Computed values

| Crystal | Space group | System | Method | Remark | Result |
|---|---|---|---|---|---|
| H adsorbed on clean diamond C(100)-2×1 with unbuckled dimers, 23.7 atoms/nm² | - | 1.01 nm² slab cell | HSE06//r2SCAN+rVV10 | a rebuilt layer, which a real surface needn't reach; r2SCAN+rVV10 missed its lab check on level shifts; r2SCAN+rVV10's magnetism here may be an artefact | vacuum potential energy step change from the unmodified surface, relative to the deep-slab potential -2.81 eV |
| a-Si3N4 surface bearing 4.3 NH2 groups and 4.3 NH groups per nm² | - | reaction [C2H3O2]* + Ru(chd)(CO)3 → [C2H3O2]Ru(chd)(CO)2* + CO (Ru(chd)(CO)3 = tricarbonyl(1,3-cyclohexadiene)ruthenium) at a full inhibitor layer of acetic acid (bound by AcOH + NH2* → C2H3O2* + NH3; 4.3 per nm²), less one molecule per cell,, in-plane cell area 1.16 nm² | optB88-vdW//r2SCAN+rVV10 | not checked against measurements; its edge-sharing tetrahedra may be unusually reactive; one patch of a glass that a learned potential made; the separated products may be too high; the slab has a lower form | reaction energy from the separated reactants to the separated products 0.73 eV |
| clean molybdenum (110) surface | - | reaction Ti(NMe2)4 → Ti(NMe2)3* + NMe2* (Ti(NMe2)4 = tetrakis(dimethylamido)titanium), 1.12 nm² periodic slab, gas held at 10 Pa | transition-state theory on rev-vdW-DF2//r2SCAN+rVV10 | this method missed its lab check on sticking probabilities; with estimated vibrations | decadic logarithm of the rate coefficient in s⁻¹ for reaction out of the adsorbed state at 250 °C 8.5 |
| amorphous InGaZnO4 | - | O atom (bonded to 2 In and 1 Ga; 3.13 Å from the defect) at interstitial H (charge -1; as H on metal; nearest metals Zn at 1.6 Å, Ga at 1.9 Å, Zn at 2.7 Å, Zn at 3.0 Å and Zn at 3.6 Å) | DFT-r2SCAN | not checked against measurements; a learned potential made the glass; usually not the lowest form at this charge; without the cell's charged background, about 0.2 eV higher per unit of positive charge; with the core hole its sign may differ | initial-state chemical shift of the O 1s binding energy from its mean in the defect-free film -0.39 eV; defect-induced initial-state shift in the O 1s binding energy of the same atom -0.03 eV |
| reaction Ru(acac)2(CO)2(g) + 3/2 CH3OH(g) → Ru(s) + Hacac(g) + 3 CH3CHO(g) + 5/2 CO(g) | - | Hacac: acetylacetone (enol), acac: acetylacetonate | optB88-vdW//rev-vdW-DF2 | this method missed its lab check, putting depositions too far uphill | reaction energy from total electronic energies 3.76 eV; free energy change of the reaction at 200 °C, 1 bar of each gas 0.18 eV; free energy change of the reaction at 300 °C, 1 bar of each gas -0.48 eV; free energy change of the reaction at 400 °C, 1 bar of each gas -1.13 eV |
| polar orthorhombic (Pca21) Hf0.5Zr0.5O2 with Ta on 3.12% of the cation sites and N on 1.56% of the anion sites | - | stress-free, one quasi-random Zr16Hf15TaO63N cell | DFT (LDA) | not checked against measurements | cell parameter a 5.196 Å; unit-cell edge b 4.992 Å; cell length c 5.014 Å |
| Ru(PF3)4* → Ru(PF3)3* + PF3* on Al-terminated RuAl(100) | - | - | harmonic transition-state theory on optB88-vdW//rev-vdW-DF2 | the same calculation in rev-vdW-DF2 missed its lab check on barriers | lg(k_fwd/s⁻¹) at 200 °C 2.6; lg(k_fwd/s⁻¹) at 300 °C 4.5; lg(k_fwd/s⁻¹) at 400 °C 5.8 |
| gaseous Mo(C2H5)I(CO)5 | - | - | ωB97X-D3(BJ) | a species has a lower, rearranged form | magnitude of the dipole moment 3.27 D |
| AlN(0001) surface terminated by NH2 on three quarters of the top Al and by NH3 on the remaining quarter | - | tetrakis(dimethylamido)molybdenum adsorbed, in-plane cell area 1.00 nm² | r2SCAN+rVV10 | not checked against measurements; the polar slab has an unscreened field | non-dissociative adsorption energy (negative if bound) -0.67 eV |
| Si(100)-(2×1), with one H on each dimer atom | - | reaction Si-H* + MoCl5 → Si-MoCl4* + HCl at a full inhibitor layer of butylphosphonic acid (bound by BuPO3H2 + H* → PC4H10O3* + H2; 5.1 per nm²), 1.18 nm² cell, gas at 10 Pa | transition-state theory on r2SCAN+rVV10 | not checked against measurements; a surface atom is drawn up, over an unknown barrier; from a constrained structure, not a true saddle; its electronic state is in doubt; other bonds change too; the final products' energy is unknown; with estimated vibrations | log10 of the net rate per site in s⁻¹ at 250 °C, ignoring competing reactions -33.4; log10 of the net rate per site in s⁻¹ at 400 °C, ignoring competing reactions -25.9; log10 of the net rate per site in s⁻¹ at 550 °C, ignoring competing reactions -21.2 |
| ZnO (wurtzite), Mg content 75% of cation sites | - | cell and ions relaxed to zero stress, single Mg36Zn12O48 SQS cell | r2SCAN+rVV10 | - | effective coordination number of Mg 4.0; mean bond length around Mg 1.966 Å; effective coordination number of Zn 4.0; mean bond length around Zn 1.978 Å; effective coordination number of O 4.0; mean bond length around O 1.969 Å |
| the gas-phase ligand exchange TaBr5 + Al(CH3)3 → Ta(CH3)Br4 + Al(CH3)2Br | - | - | ωB97M-V//ωB97X-D3(BJ) | not checked against measurements | ΔH_r(T = 298 K) -47.3 kJ/mol; Gibbs free energy of reaction at 100 °C and 1 bar -55.4 kJ/mol; Gibbs free energy of reaction at 200 °C and 1 bar -57.8 kJ/mol; Gibbs free energy of reaction at 300 °C and 1 bar -60.3 kJ/mol; Gibbs free energy of reaction at 400 °C and 1 bar -62.7 kJ/mol |
| a-SiO2 functionalized with OH at 4.1 groups/nm² | - | C atom (in a molecule with no bond to the surface; bonded to 3 H and N; one of 8 alike) of intact adsorbed Mo(NMe2)4, adsorbate coverage of 0.69 per nm² | r2SCAN ΔSCF on r2SCAN+rVV10 geometries | its lab check passed, but had no case like this; one small patch, and a learned potential made the glass; the surface is metastable, as it has a lower form; at best metastable, as a reacted form is lower | binding energy E_b of the carbon 1s level with respect to the vacuum level of the surface without adsorbates (calibrated to one measured line) 290.87 eV |
| an extra Rh atom in amorphous Ta36Si14N50 | - | relaxed from the largest voids, mean over sites | DFT-r2SCAN | a learned potential made the glass | atoms-in-molecules (AIM) charge on Rh at the saddle of the easiest diffusion jump -0.43 e; volume enclosed by the zero-flux surfaces around Rh at the lowest-barrier hop's saddle point 18.6 Å³; magnetic moment of Rh at the saddle point of the lowest-barrier hop 0.0 μ_B; nearest-neighbor distance of Rh at the saddle point of the lowest-barrier hop 2.11 Å |
| the gas-phase reaction CoH(PF3)4 → Co(PF3)4 + H | - | - | r2SCAN+rVV10//PBE0-D3(BJ) | not checked against measurements | ΔH_r(T = 298 K) 303.2 kJ/mol |
| Si3H8 adsorbate on a Mo/Si-terminated (110) slab of tetragonal MoSi2 | - | - | optB88-vdW//rev-vdW-DF2 | the same calculation in rev-vdW-DF2 missed its lab check on binding energies; an adsorbate has partly split | harmonic Gibbs free energy of adsorption at 10 Pa and 200 °C -1.41 eV; harmonic Gibbs free energy of adsorption at 10 Pa and 300 °C -1.10 eV; harmonic Gibbs free energy of adsorption at 10 Pa and 400 °C -0.79 eV |
| clean tungsten (110) surface | - | (cyclopentadienyl)tris(dimethylamido)hafnium adsorbed on a full inhibitor layer of benzaldehyde (bound by benzaldehyde → C7H5O* + ½ H2; 2.0 per nm²), less one molecule per cell,, in-plane cell area 1.48 nm² | rev-vdW-DF2//r2SCAN+rVV10 | not checked against measurements | non-dissociative adsorption energy (negative if bound) -2.02 eV |
| bare α-Al2O3(0001) | - | intact adsorbed Zr(NEtMe)4, coverage 0.73 per nm² | r2SCAN on r2SCAN+rVV10 geometries | - | vacuum level with the adsorbate relative to that of the adsorbate-free surface -0.73 eV |
| amorphous sp²-bonded BN | - | one Xe atom, at one cell's bottleneck, in a ring of 9 B and 9 N atoms, centred 1.52 Å from the nearest atom of the undisturbed glass, closest contact Xe to B 2.63 Å | transition-state theory on r2SCAN+rVV10 | not checked against measurements; the glass is a bond-switching model; bonds of the glass change; uncertain by an order of magnitude or more; a real film may be far more permeable | log10 P at 25 °C for that cell (dilute-gas permeability P in mol/(m·s·Pa)) -95.5; log10 P at 200 °C for that cell (dilute-gas permeability P in mol/(m·s·Pa)) -65.5; log10 P at 400 °C for that cell (dilute-gas permeability P in mol/(m·s·Pa)) -50.3 |
| amorphous InSnZnO with metal composition In:Sn:Zn = 4:1:1 in atomic ratio | - | - | DFT-r2SCAN | a learned potential made the glass; not checked against measurements | average In-O bond length 2.189 Å; average Sn-O bond length 2.076 Å; average Zn-O bond length 2.045 Å; mean CN(In) 5.60; mean CN(Sn) 5.80; mean CN(Zn) 4.48 |
| monoclinic hafnium oxide | P21/c | La substitutional on Hf complexed with an O vacancy defect, charge +2, spin 1/2, on the O site with 3 Hf at a mean 2.08 Å, about C1 symmetry, nucleus: Hf with 7 O at 2.04 to 2.21 Å, 2.19 Å from the atom with the most spin | r2SCAN on HSE06 geometries | - | integrated spin magnetization in the atom's Voronoi volume -0.011 electrons |
| SiH3SiH2SiH2 adsorbed on the Si-terminated TaSi2(10-12) surface | - | - | rev-vdW-DF2 | some starts fell apart, so it may be short-lived | d_min(Si_ads-Si_surf) 2.31 Å; minimum bond length from adsorbed-species silicon to surface tantalum 2.71 Å; minimum bond length from adsorbed-species hydrogen to surface tantalum 1.91 Å; longest Si–H bond in the adsorbed species 1.74 Å; longest Si–Si bond in the adsorbed species 2.37 Å |
| intermediate in the aqueous cleavage of the Si-H bond of Si(OSiH3)3-H (a cluster model of silicon's native oxide) by HO2⁻ (keeping its O-O bond) | - | 3 further explicit waters, etchant at 1 mol/L, associative path; at this point: adduct | B3LYP-D4/C-PCM | - | Si-H bond distance (bond to the leaving group) 1.486 Å |
| freestanding (111)-oriented monoclinic ZrO2 (P21/c) thin film with a thickness of 5 cation layers | - | adsorbate density 2 H2O/49 Å² on each face | r2SCAN on r2SCAN+rVV10 geometries | not checked against measurements; sensitive to the arrangement of H | unsigned vacuum potential jump ΔV_vac between opposite faces 0.00 eV |